- CuFeSb (R$\bar{3}$m), Pd substitutional on Cu (6-fold site), 1 in 8: r²SCAN (remark: doubtful: it includes the strain energy of another functional's geometry) substitution energy -0.05 eV
- pyrochlore La$_{2}$Sn$_{2}$O$_{7}$, Si substitutional on O (next to 2 Sn), 1 in 28: SevenNet-l3i5 (machine-learned potential) substitution energy 7.84 eV
- Zr$_{5}$In (P$\bar{6}$2m), Cd substitutional on In, 1 in 6: PET-MAD-S 1.6 (machine-learned potential) substitution energy 0.69 eV
- AgIn$_{5}$ (I4/mcm), Sn substitutional on In (9-fold site), 1 in 20: GAM (remark: doubtful: it includes the strain energy of another functional's geometry) substitution energy -0.21 eV
- AgCu2PS4 (I-42m), Mn substituting for Cu, 1 in 8: vdW-DF-cx (remark: doubtful: it includes the strain energy of another functional's geometry) substitution energy 0.45 eV
- Ag$_{4}$CdGe$_{2}$S$_{7}$ (Cc), Ni substitutional on Ag (site 4 of 4), 1 in 8: r²SCAN substitution energy 0.27 eV
- Ti$_{3}$CAsN (P$\bar{3}$m1), P substitutional on N, 1 in 8: HSE06 (remark: doubtful: it includes the strain energy of another functional's geometry) substitution energy 2.60 eV
- YScAgCu (P4mm), Cd substitutional on Cu, 1 in 8: LDA (remark: doubtful: it includes the strain energy of another functional's geometry) substitution energy -0.09 eV
- Y$_{2}$Cu$_{7}$Al (P$\bar{4}$m2), Fe substitutional on Cu (site 2 of 5), 1 in 28: PBEsol substitution energy 0.70 eV
- A15 Mo$_{3}$Ge, In substitutional on Mo, 1 in 24: LDA (remark: doubtful: it includes the strain energy of another functional's geometry) substitution energy 2.79 eV
- CdZn$_{4}$S$_{2}$Se$_{3}$ (Imm2), I substitutional on S (next to 4 Zn), 1 in 6: r²SCAN (remark: doubtful) substitution energy 2.46 eV
- TiCu$_{2}$Sb (P4/mmm), As substitutional on Sb, 1 in 8: PET-OMAD-S (machine-learned potential) substitution energy -0.38 eV